{"formula": "K₂CuCl₅(100) slab", "sg": "I4mm, tetragonal", "xc": "r2SCAN+rVV10", "surface energy σ [J/m^2]": 0.26}
{"formula": "Mg₁₅NiS₁₆(211) slab", "sg": "Im3̄m, cubic", "xc": "r²SCAN", "surface energy σ [J/m^2]": 1.16}
{"formula": "SnSi₇(310) slab", "sg": "P4̄3m, cubic", "xc": "r²SCAN", "surface energy σ [J/m^2]": 1.38}
{"formula": "L21 Fe₂TaGa(111) slab", "xc": "r²SCAN", "surface energy σ [J/m^2]": 2.50}
{"formula": "TlAg₇Ga₈O₁₆(111) slab", "sg": "P1, triclinic", "xc": "r²SCAN", "remark": "may be polar", "surface energy σ [J/m^2]": 0.92}
{"formula": "cubic perovskite CsCdF₃(210) slab", "sg": "Pm3̄m, cubic", "xc": "r²SCAN", "surface energy σ [J/m^2]": 0.56}
{"formula": "SbSe2", "sg": "R-3m", "case": "(0001) surface", "xc": "r2SCAN+D4", "surface energy σ [J/m^2]": 0.17}
{"formula": "Sr2GaN", "sg": "Cmcm", "case": "(011) surface", "xc": "r²SCAN", "surface energy σ [J/m^2]": 0.49}
{"formula": "In₄As₃P(100) slab", "sg": "P4̄3m, cubic", "xc": "r2SCAN+rVV10", "surface energy σ [J/m^2]": 0.91}
{"formula": "Cu₂ZnSnTe₂Se₂(311̄) slab", "sg": "C2, monoclinic", "xc": "r²SCAN", "surface energy σ [J/m^2]": 0.39}
{"formula": "Cd2ZnO3", "sg": "Imm2", "case": "(132) surface", "xc": "r²SCAN", "surface energy σ [J/m^2]": 0.95}
{"formula": "Rb₃Ge₄(100) slab", "sg": "P4̄, tetragonal", "xc": "r²SCAN", "surface energy σ [J/m^2]": 0.14}
{"formula": "Pd₁₃B₂(131) slab", "sg": "P1̄, triclinic", "xc": "r²SCAN", "surface energy σ [J/m^2]": 1.65}
{"formula": "BaY₂Te₄(001) slab", "sg": "Pnma, orthorhombic", "xc": "r2SCAN+rVV10", "surface energy σ [J/m^2]": 0.63}
{"formula": "In₂(CN₂)₃(022̄1) slab", "sg": "R3̄c, rhombohedral", "xc": "r2SCAN+rVV10", "surface energy σ [J/m^2]": 0.76}
{"formula": "PbZrO4", "sg": "I41/a", "case": "(213) surface", "xc": "r²SCAN", "surface energy σ [J/m^2]": 1.12}